Σ3 (112) twin boundary in tungsten with silicon replacing the host atom at the spacious site / PET-MAD (a learned potential) / segregation energy normalized by the number of defects -0.68 eV / excess volume per unit area 1.11 Å
Σ5(210) Rh GB with B_i at site 1 / LDA (VASP, on a learned potential's structure, mesh ang: 32) / segregation energy normalized by the number of defects -1.39 eV / interfacial energy of the grain boundary 0.3 J/m²
a Σ27(115) grain boundary in Cu with O in hole 1 / HSE06 (our DFT code, on a learned potential's structure, coarse mesh) / segregation energy normalized by the number of defects -0.79 eV
Σ11(113) grain boundary in Cu with a vacancy at the tight site in a 2-fold supercell / HSE06 (our DFT code, on a learned potential's structure, mesh ang: 24) / segregation energy normalized by the number of defects -0.0845 eV / interfacial energy of the grain boundary 1.092 J/m²
Σ17(410) molybdenum grain boundary with sulfur and oxygen co-segregated to interstitial positions 1 and 2, respectively / LDA (VASP, on a learned potential's structure) / segregation energy normalized by the number of defects -1.76 eV
Σ9(221) coincidence-site-lattice boundary in iridium hosting oxygen in interstitial cavity no. 1 / r2SCAN (VASP, on a learned potential's structure, cutoff ev: 450, mesh ang: 32) / segregation energy normalized by the number of defects -0.88 eV / interfacial energy of the grain boundary 0.66 J/m²
Cu Σ3(112) GB with interstitial S at site 1 and S substituting for Cu at the tight site / r2SCAN (VASP, on a learned potential's structure, cutoff ev: 450, mesh ang: 32) / segregation energy normalized by the number of defects -0.37 eV
Mo Σ5(310) GB with a vacancy at its small-volume site / r2SCAN (VASP, on a learned potential's structure, cutoff ev: 450, mesh ang: 32, semicore: True) / segregation energy normalized by the number of defects -3.04 eV / interfacial energy of the grain boundary 1.88 J/m²